Simulation summary

| crystal | space group | case | theory | remark | result |
|---|---|---|---|---|---|
| HfZrO4 | Pc | Al on Hf's site next to W on Hf's site, polar orthorhombic phase, Hf and Zr in alternate (001) planes, charge -2, spin 3/2, about C1 symmetry, nucleus: Zr with 7 O at 2.05 to 2.29 Å, 3.42 Å from the atom with the most spin | r2SCAN on HSE06 geometries | not checked against measurements | ⁹¹Zr quadrupole coupling constant CQ -16.7 MHz |
| hydroxylated monoclinic ZrO2(001) with 7.5 bridging OH/nm² | - | reaction O-Hf(C5H5)(NMe2)2* + H2O → O-Hf(C5H5)(NMe2)(OH)* + HNMe2 (co-reactant's ligand exchange; following O-H* + HfCp(NMe2)3 → O-Hf(C5H5)(NMe2)2* + HNMe2; the grafted Hf is bonded to two O and one OH of the surface), slab model with a 1.07 nm² lateral cell | ωB97M-V//r2SCAN+rVV10 | r2SCAN+rVV10 missed its lab check on barriers; a higher saddle may lie on the way; the barrier may be largely the molecule's release from another site; the saddle may be that of another motion | activation energy (largest minimum-to-saddle rise) 1.17 eV; ETS − E(separated reactants) 0.23 eV; E_rev‡, largest minimum-to-saddle rise 0.84 eV |
| ion-pair production in the gas phase (e + TiCl4(PH3) → TiCl3(PH3)⁺ + Cl⁻ + e) | - | - | CCSD(T)//ωB97X-D3(BJ) | not checked against measurements; some of this molecule's thresholds have a large triples correction | thermochemical threshold Eth(0 K) 7.22 eV |
| amorphous In-Ga-Zn oxide (In:Ga:Zn = 1:3:6) | - | O atom (bonded to 1 In, 2 Ga and 1 Zn; 2.99 Å from the defect) at an O vacancy with one H 2.9 Å away (charge -1; as H on metal; the missing O was bonded to 1 Ga and 2 Zn; the metals nearest to the vacant site are Ga at 1.5 Å, Zn at 1.7 Å, Zn at 1.8 Å, Zn at 2.7 Å and Ga at 3.3 Å) | LAK on r2SCAN geometries | such values missed their lab check; a learned potential made the glass; metals trap two of the electrons, and in HSE06 such forms are almost never as stable as charge +1 | nuclear quadrupole coupling constant C_Q of ¹⁷O 3.58 MHz |
| zinc-blende GaAs | F-43m | interstitial Mo, in its lowest form at each charge | DD-r2SCAN | - | defect relaxation volume in charge state +1 at EF = E_VBM 9.8 Å3; V_rel (q = +1, EF = CBM) 28.0 Å3; gradient of formation energy against tensile biaxial strain, (001) plane, charge +1, p-type limit (EF at VBM) -52 meV/%; strain derivative of the defect formation energy for uniaxial stress along [110] (tensile strain positive), charge state +1, EF at the VBM, minimum over defect orientations -32 meV/%; strain coefficient of the formation energy (tension positive) for uniaxial loading along [110] with free lateral relaxation, most positive over orientations, charge +1, Fermi level at EV -19 meV/% |
| hexagonal TiB2 (titanium diboride) | No. 191 | one C atom captured by the Ti monovacancy | DFT (r2SCAN) | not checked against measurements | log₁₀ cv for 50% C trapping at 100 °C (cv in vacancies per host atom) -49.2; log₁₀ cv for 50% C trapping at 400 °C (cv in vacancies per host atom) -27.7; log₁₀ cv for 50% C trapping at 800 °C (cv in vacancies per host atom) -17.7 |
| diamond (carbon) | - | pair made of arsenic at a substitutional site and beryllium at a substitutional site, charge +1, atom: Be with 6 C at 1.64 to 1.95 Å and 1 As at 1.97 Å, part of the defect | HSE06 ΔSCF on r2SCAN geometries | such values missed their lab check, which had only other elements; one k-point can split like atoms by about 0.3 eV | ΔEB(Be 1s) relative to Be_C (q = -2) 8.04 eV |
| Ge(100)-2×1 surface saturated with H–Ge–Ge–OH dimers, all oriented the same way within a row | - | O atom (in O2; bonded to O, and to Ge of the surface; one of 2 alike) of reacted O3 (split into O (on Ge) and O2 (on Ge)), θ = 0.78 nm⁻² | HSE06 ΔSCF on r2SCAN+rVV10 geometries | not checked against measurements; other products may be lower; less sure, as electrons probably drifted into a level that the hole pulls down | BE(O 1s) − BE(O 1s, O bonded to O in O3 gas) -5.48 eV |
| cubic InAl3As4 | No. 215 | substitutional tungsten on the aluminum site, chemically ordered alloy | DD-RSH-CAM | - | maximum stable charge state, q_max 1 e; lowest value of q among the stable charge states -1 e |
| gaseous GaH3(SMe2) | - | name: (dimethyl sulfide)trihydridogallium | binary-encounter-Bethe (BEB) theory on Hartree-Fock orbitals with an ωB97M-V threshold | this method missed its lab check | maximum total electron-impact ionization cross section 13.3 Å² |
| β-Si3N4 (10-10) surface without adsorbates | - | C atom (in C2H3O2; bonded to 2 O and C) of reacted acetic acid (split into C2H3O2 (on Si) and H (on N)), θ = 0.76 nm⁻² | PBEsol ΔSCF on r2SCAN+rVV10 geometries | not checked against measurements; other products may be lower; less sure, as electrons probably drifted into a level that the hole pulls down | ΔBE(C 1s) vs. C bonded to 2 O and C in AcOH(g) -0.28 eV |
| gas-phase reaction ScCl3 + HBr → ScBrCl2 + HCl | - | - | r2SCAN-D4//ωB97X-D3(BJ) | the same calculation in ωB97M-V missed its lab check on transition metals' reaction enthalpies | heat of reaction ΔH at 298 K -0.4 kJ/mol |
| reaction Al(iPr-amd)I* → AlI* + iPr-amd* on Al-terminated Ni2Al3(10-11) | - | iPr-amd: N,N'-diisopropylacetamidinate | optB88-vdW//rev-vdW-DF2 | the same calculation in rev-vdW-DF2 missed its lab check | transition-state energy relative to the adsorbed reactant 1.57 eV |
| alpha-quartz silica | - | pair made of substitutional carbon on the oxygen site and lithium in an interstitial position, charge 0, spin 1/2, about C1 symmetry, nucleus: Li with 4 O at 1.74 to 2.16 Å, part of the defect, 4.69 Å from the atom with the most spin | hybrid DFT (HSE06) | - | smallest-magnitude principal value of the ⁷Li hyperfine tensor -0.31 MHz; ⁷Li A-tensor eigenvalue with the second-largest absolute value -0.33 MHz; largest-magnitude principal value of the ⁷Li hyperfine tensor 0.48 MHz |
| (110) surface of molybdenum with a 2×1 superstructure of oxygen in threefold hollows at half-monolayer coverage | - | C atom (in C12H27HfO3; bonded to 3 H and C; one of 9 alike) of reacted Hf(OtBu)4 (split into C12H27HfO3 (on O) and C4H9O (on Mo)), θ = 0.55 nm⁻² | RPBE ΔSCF on r2SCAN+rVV10 geometries | its lab check passed, but had no case like this; other products may be lower | C 1s core-level binding energy (CLBE, Fermi-level reference, aligned to one measured peak) 284.69 eV |
| hydrogen-terminated silicon (110) with one Si-H bond per top-layer atom | - | etch step (*Si)(*SiH)2SiH + Br(g) → (*Si)(*SiH)2Si• + HBr(g) (Br• taking H), simulation box with 1.25 nm² in-plane area | HSE06-D3(BJ)//r2SCAN+rVV10 with a CCSD(T) cluster correction | this method missed its lab check on barriers; no saddle was found; semilocal DFT tends to lower or remove radicals' barriers | overall barrier height (greatest energy of any state above any preceding one, desorption steps included) 0.13 eV |
| reaction Ir(MeCp)(cod)* → Ir(cyclo[C(CH2)CHCHCHCH])(cod)* + H* on Ir(111) precovered with 5.6 NH per nm² | - | 1.61 nm² cell, cod: 1,5-cyclooctadiene | harmonic transition-state theory on r2SCAN+rVV10//rev-vdW-DF2 | the same calculation in rev-vdW-DF2 missed its lab check on clean surfaces' barriers; the layer has a lower arrangement that the search missed; the barrier may be too high, as the path starts above the reactants' lowest state; the search may have missed a lower arrangement of the layer; may be too fast, as any rise to the separated fragments isn't counted | log10 k_fwd (s⁻¹) at 200 °C 2.3; log10 k_fwd (s⁻¹) at 300 °C 4.1; log10 k_fwd (s⁻¹) at 400 °C 5.4 |
| bare Si0.5Ge0.5(100), with buckled dimers (p(2×2)) | - | F atom (in F5W; bonded to W, and to Si of the surface) of reacted WF6 (split into F5W (on Ge and Si) and F (on Si)), coverage 0.82 per nm² | HSE06 ΔSCF on r2SCAN+rVV10 geometries | not checked against measurements; one random arrangement of the alloy; other products may be lower; less sure, as electrons probably drifted into a level that the hole pulls down | F 1s XPS chemical shift referenced to the F atom bonded to W in the free WF6 molecule -2.55 eV |
| HfO2 (amorphous) | - | one triplet O2 molecule, static, min.-energy site, 1 cell, d(center–nearest atom) = 2.48 Å in pristine glass, min. contact d(O···Hf) = 2.45 Å | r2SCAN+rVV10 | a learned potential made the glass; the search can miss sites where the gas takes an electron or reacts | harmonic vibrational frequency of the guest's highest mode with the glass atoms frozen 1550 cm^-1; 2nd highest harmonic frequency of the guest (host atoms fixed) 280 cm^-1; 3rd highest harmonic normal-mode frequency of the gas species with the glass network fixed 240 cm^-1; 4th largest harmonic wavenumber of the guest species with the host immobilized 170 cm^-1; 5th largest harmonic wavenumber of the guest species with the host immobilized 160 cm^-1; 6th largest harmonic wavenumber of the guest species with the host immobilized 130 cm^-1 |
| bare α-Al2O3(0001) | - | reaction AlCl3(PEt3)* + 3 H* (on O) → Al vacancy holding 3 H + AlCl3(PEt3)(g) at a top Al atom (originally bonded to 3 O), 1.37 nm² cell | r2SCAN+rVV10 | not checked against measurements; a state may be metastable | energy to desorb the etch product 2.91 eV |
| monoclinic ScAl7N8 | No. 8 | substitutional sodium on the aluminum site, atomically ordered alloy, substitution at the 2a Wyckoff site, 4 neighbouring N atoms, average site–N distance 1.91 Å | hybrid DFT (HSE06) | the host's gap may be too narrow | ε(0/-1) − Ev 1.27 eV; Ec − ε(0/-1) 4.08 eV |
| cubic Ga7AlAs8 | No. 216 | substitutional hafnium on the gallium site, ordered alloy, 24g site, 4 As nearest neighbours at a mean 2.46 Å, elemental reservoirs | rev-vdW-DF2 with HSE06 band edges | not checked against measurements | formation energy (EF = Eg/2) 0.79 eV; favored charge state for the Fermi level at the gap center 1 e |
| gas-phase ion-pair formation e⁻ + SbH(NEtMe)2 → Sb(NEtMe)2⁺ + H⁻ + e⁻ | - | - | ωB97M-V//ωB97X-D3(BJ) | not checked against measurements | thermochemical threshold Eth(0 K) 7.90 eV |
| Ga-doped m-ZrO2 (P21/c), 6.25 cat% Ga, with 1.56% compensating O vacancies | - | epitaxially strained to the (001) plane of the polar phase at -3% biaxial strain, in its own lowest-energy orientation, single Zr30Ga2O63 SQS | DFT (LDA) | not checked against measurements | ΔE relative to the polar Pca2_1 film -23.1 meV per formula unit |
| beta-gallium oxide | No. 12 | substitutional phosphorus on the oxygen site, on the O site with 4 Ga neighbours at a mean 2.01 Å, and after taking an electron on the O site with 3 Ga neighbours at a mean 1.87 Å, net spin 0 μB at charge +7 and 1 μB at charge +6 | DD-r2SCAN | it has rearranged away from the named sites; the same atoms are lower as another defect; one charge is never the lowest (negative U); an unsure charge correction; such values missed their lab check | reorganization energy in charge state +7, from the optimized geometry of charge state +6 2.60 eV |
| otherwise clean (10-10)-oriented GaN surface | - | reaction N2H4(g) + H* → N2H3* + H2(g) (exchange with a surface group; the molecule's H atom bonds to the surface group's H atom, and the rest of the molecule stays on the surface) at a surface Ga atom, slab model with a 1.32 nm² lateral cell | ωB97M-V//r2SCAN+rVV10 | not checked against measurements | ETS − E(separated reactants) 0.13 eV; reverse barrier from the adsorbed products 0.80 eV |
| a-InGaZnO (In:Ga:Zn = 1:2:1) | - | H atom (neighbours Ga at 1.66 Å (which has 4 O), Zn at 1.78 Å (3 O); nearest O at 2.89 and 2.92 Å) at an O vacancy holding one H (charge +1; as H on metal; the missing O was bonded to 1 In, 1 Ga and 1 Zn; nearest metals Zn at 2.0 Å, Ga at 2.0 Å, In at 2.9 Å, Ga at 3.1 Å and Ga at 3.2 Å) | HSE06 on r2SCAN geometries | such values missed their lab check, which had only other elements; a learned potential made the glass | ²H quadrupole coupling C_Q (eQV_zz/h) 0.069 MHz; ηQ 0.28 |
| porous organosilicate glass (SiCOH) with two methyl groups to three Si (modelled as Si27C18O45H54) | - | reaction Si-O + CH3OH → Si-OCH3 + H-O of one molecule with one Si-O bond, at one 1.61 Å bond picked as typical, with the attacked Si bonded to 4 O, and the leaving O to 2 Si at an angle of 143° to the bond | rev-vdW-DF2 on r2SCAN+rVV10 geometries | the same calculation in r2SCAN+rVV10 missed its lab check on reaction energies; the glass is a bond-switching model | E(product) − E(empty glass) − E(free molecule) 0.14 eV |
| zincblende zinc telluride | - | substitutional antimony on the zinc site, minimum-energy configuration at every charge state | DD-r2SCAN | not checked against measurements | diagonal component of the isotropic elastic dipole tensor, P11 = P22 = P33 (charge state +2, EF at VBM, positive for lattice expansion) 9.9 eV |
| oxidative addition reaction Pt(CH3)2 + SiHCl3 → PtH(SiCl3)(CH3)2 in the gas phase | - | - | transition-state theory with Eckart tunneling on PBE0-D3(BJ)//ωB97X-D3(BJ) | the same calculation in ωB97M-V missed its lab check on rates; in ωB97M-V at 300 °C it's limited by collisions, so only an upper bound; overstated, as the saddle lies below the reactants; may be far slower at low pressure | log10(k∞/cm³ molecule⁻¹ s⁻¹) at 100 °C -9.6; log10(k∞/cm³ molecule⁻¹ s⁻¹) at 200 °C -9.6; log10(k∞/cm³ molecule⁻¹ s⁻¹) at 300 °C -9.5; log10(k∞/cm³ molecule⁻¹ s⁻¹) at 400 °C -9.5 |
| N2 adsorbed on fluorinated anatase TiO2(101), with 5.2 terminal F and 5.2 bridging F per nm² | - | coverage 0.86 per nm², intact | r2SCAN+rVV10 | - | Q_Bader(adsorbate), net 0.01 e; vacuum-level change caused by the adsorbate -0.02 eV |
| 4H-silicon carbide | No. 186 | pair made of substitutional vanadium on the silicon site and a carbon vacancy defect, 4H polytype, charge +1, spin 1, on the hexagonal site of C and the hexagonal site of Si, about C3v symmetry, nucleus: V with 3 C at 2.01 to 2.02 Å, part of the defect and with the most spin | r2SCAN on HSE06 geometries | not checked against measurements | CQ(⁵¹V) -2.41 MHz |